Computed values

Formula	Space group	Case	Functional	Remark	Result
Cs<sub>2</sub>PbF<sub>6</sub>	P-3m1	-	DFT-r2SCAN	-	volume 19.9 Å³/atom
Sn<sub>3</sub>TeSe<sub>3</sub> (1 0 0) surface	P2<sub>1</sub>/m	film thickness 8.8 Å	DFT-PBEsol	-	work function 4.90 eV
InAlSbAs	P3m1	(11-20) surface, 4.3 Å film	DFT-HSE06	-	theoretical smallest direct gap 2.375 eV
SrRu<sub>2</sub>O<sub>6</sub>	P-31m	-	DFT-PBEsol	-	shear modulus (Hill average) 38.80 GPa; Young's modulus (Hill average) 103.1 GPa; elastic constant C11 221.5 GPa; elastic constant C12 137.9 GPa; elastic constant C13 60.26 GPa; elastic constant C33 90.78 GPa
IrCoCuAl	F-43m	-	SevenNet-0 (machine-learned potential)	-	shear modulus (Hill average) 46.99 GPa; Young's modulus (Hill average) 130.9 GPa; elastic constant C11 222.8 GPa; elastic constant C12 192.4 GPa; elastic constant C44 95.52 GPa; Poisson's ratio (Hill average) 0.392
Ir-Bi compound IrBi2	No. 12	(0 0 1) surface, 17.5 Å film	vdW-DF-C09	-	work function 3.87 eV
RhZn<sub>2</sub>Ga (0001) surface	P6<sub>3</sub>/mmc	film thickness 11.9 Å	DFT-HSE06	doubtful	work function 4.17 eV
V<sub>2</sub>NbTa<sub>2</sub>C<sub>5</sub>	R-3m	neutral vanadium-on-Ta antisite defect, calculated in a cell of 40 atoms	HISS	doubtful: the cells may differ in a second way, such as a distortion that only some of them made, so their differences needn't come from the stated change	density of states within about 0.4 eV of the Fermi level 0.291 states/eV per atom
Pt<sub>5</sub>Pd<sub>2</sub>Zn	Pbam	Ag<sub>Pd</sub> center, 1 in every 8 substituted	DFT-r2SCAN	-	lattice constant a 5.513 Å; lattice constant b 11.04 Å; lattice constant c 3.943 Å; mean distance from the doped site to its 12 nearest neighbours 2.788 Å; change in volume per atom 0.445 %
ZrAg4	I4/m	(110) surface, 4.6 Å film	DFT-PBEsol	-	density of states within about 0.2 eV of the Fermi level 0.705 states/eV per atom
L12 VPd<sub>3</sub>	-	Mo<sub>V</sub> center, 11.1% Mo-doped	DFT-PBEsol	-	lattice constant a 3.845 Å; mean distance from the doped site to its 12 nearest neighbours 2.718 Å; change in volume per atom 0.564 %
BeZn<sub>3</sub>Se<sub>3</sub>S	R3m	-	DFT-HSE06	-	density 4.754 g/cm³; mean distance to the nearest neighbour 2.278 Å; lattice constant a 7.779 Å; lattice constant c 9.482 Å; mean distance from Se to its 4 nearest neighbours 2.402 Å; mean distance from S to its 4 nearest neighbours 2.318 Å
Sc3NiZn2	Cmmm	(010) surface, 6.9 Å film	PBEsol+DMFT	-	largest lasting moment of a d shell in the paramagnet 0.117 μB; largest instantaneous moment of a d shell 1.039 μB; mass enhancement of the quasiparticles 1.062
V3Mo2Pd	P4/mmm	neutral Mo-on-V antisite (next to 4 Mo, 4 Pd and 6 V), 24-atom cell, from the pure elements	r²SCAN+SOC	-	formation energy 0.57 eV
ordered In<sub>0.875</sub>Ga<sub>0.125</sub>Te<sub>0.5</sub>Se<sub>0.5</sub>	Pm	Bi<sub>Te</sub> center (site 1 of 4), 1 in every 8 substituted	rVV10	-	substitution energy 1.28 eV
Cu<sub>2</sub>SiTe<sub>3</sub> (0 1 0) surface	Cc	film thickness 12.5 Å	mBEEF	doubtful: it includes the strain energy of another functional's geometry	surface energy 0.42 J/m2
Ta<sub>3</sub>W<sub>2</sub>Mo<sub>2</sub>P<sub>7</sub>	P3m1	Mn<sub>W</sub> center (site 1 of 2), 1 in every 6 substituted	DFT-r2SCAN	-	lattice constant a 3.263 Å; lattice constant c 22.61 Å; mean distance from the doped site to its 6 nearest neighbours 2.389 Å; change in volume per atom -0.721 %
Mg<sub>3</sub>YCu<sub>3</sub>	P6<sub>3</sub>/m	-	DFT-PBEsol	without LO-TO splitting	highest zone-center phonon 288 cm-1
SrAg<sub>2</sub>Al<sub>2</sub> (1 0 0) surface	I4/mmm	film thickness 8.7 Å	HISS	doubtful: it includes the strain energy of another functional's geometry	surface energy 0.92 J/m2
tetragonal F1 H2 K2 Rb1	No. 139	-	DFT-HSE06	-	theoretical smallest direct gap 4.967 eV
Ti<sub>3</sub>VO<sub>8</sub>	Immm	O<sub>i</sub><sup>0</sup> center, calculated in a cell of 36 atoms	DFT-PBEsol	-	largest shift of a host atom 0.486 Å
Ta<sub>5</sub>Mo<sub>2</sub>	C2/m	-	DFT-HSE06	-	theoretical band gap 0.00 eV
ScZr<sub>2</sub>Bi	Cmcm	-	DFT-PBEsol	-	lowest optical phonon at the zone centre (negative if imaginary) 47.66 cm⁻¹
CaCr<sub>2</sub>B<sub>6</sub>	Immm	Ca<sub>Cr</sub><sup>0</sup> center, calculated in a cell of 27 atoms	DFT-r2SCAN	-	density of states within about 0.4 eV of the Fermi level 0.348 states/eV per atom